Computed values

When Cd6S4TeSe (C2) is calculated with r2SCAN meta-GGA, the average distance between Se and its 6 nearest neighbours is 2.835 Å and the average distance between Te and its 6 nearest neighbours is 2.943 Å.

We ran r2SCAN meta-GGA on Mg2SeS5 (C2/c) and found that its average distance between Se and its 6 nearest neighbours is 2.635 Å.